Computed values

1. CaCdAsF in P4/nmm, no. 129: r2SCAN+rVV10 mean atomic volume 19 Å³/atom
2. Hf2Nb4SnC2P3 in P-6m2, no. 187, partner: Cu(111): r²SCAN W_adh with Cu(111) (DFT, r²SCAN) 3.55 J m-2, wetting ratio with the copper (111) surface calculated using the r²SCAN meta-GGA 1.13
3. Sb2Se3(100) covered by Ti(10-11): r2SCAN+rVV10 with HSE06 band edges (remark: this method failed a lab check: a barrier's change between two metals on one substrate) n-type Schottky barrier 0.326 eV, p-type Schottky barrier 1.02 eV
4. HoRh(110) deposited on GaSb(110): r2SCAN+rVV10 (remark: this method failed a lab check: work of separation) work of separation 2.18 J m-2
5. LiF(100) deposited on HoN(100): r2SCAN+rVV10 work of separation 0.479 J m-2, d_min (film–substrate) 2.12 Å, interface dipole potential -0.844 eV
6. Ni3Se2(01-12) deposited on B6P(10-11): r2SCAN+rVV10 (remark: this method failed a lab check: work of separation) work of separation 2.50 J m-2
7. Au(100)/ML GaTe junction: r2SCAN+rVV10 with HSE06 band edges (remark: this method failed a lab check: a barrier's change between two contacts, against spectra) n-type Schottky barrier 0.693 eV, p-type Schottky barrier 1.43 eV
8. SrLa5Ga5SiO18 in P3, no. 143: r²SCAN lattice mismatch strain on GaN(0001) (best symmetry-preserving match) 0.8 %, area of the smallest interface cell matching the GaN(0001) substrate to within 2% 26 Å², in-plane strain for the best simple symmetry-conserving match to (0001)-oriented GaN 0.8 %, strain ε at the optimal simple lattice match with GaN(0001) 0.8 %
9. W4Cr in I4/mmm: r²SCAN total magnetic moment per atom 0.0 μ_B/atom
10. R-3 BaSnF6(11-20) on I-42d CuAlS2(101): r2SCAN+rVV10 work of separation 0.739 J m-2, d_min (film–substrate) 1.70 Å, interface dipole potential -1.74 eV
11. W on CdSe(0001): r²SCAN areal energy density of the interface 1.74 J m-2
12. Y2CTe in P63/mmc: r2SCAN+rVV10 total magnetic moment per atom 0.0 μ_B/atom